r2SCAN run on NaPbIrH6 (space group P3m1, no. 156) finished: ε(0) = 25.7
r²SCAN+D3(BJ) run on KAgF2 (space group P6_3/mmc, no. 194), +1.5% biaxial strain in the (11-20) plane finished: ε(0) = 7.4
PBEsol run on GaAl2P2Sb (space group I-4m2, no. 119) (remark: doubtful) finished: ε(0) = 13.0
r2SCAN run on LuMgNO (space group P4/mmm), +2% biaxial strain in the (110) plane (remark: doubtful) finished: ε(0) = 124.3
r2SCAN run on ZnSiO3 (space group Ibam, no. 72) finished: ε(0) = 5.4
r2SCAN run on AgAlS2 (space group Pna21) finished: ε(0) = 7.6
r2SCAN run on Sr4Sb2O (space group I4mm, no. 107) finished: ε(0) = 24.8
PBEsol run on LuSi2TaO8 (space group I-4, no. 82) finished: ε(0) = 16.0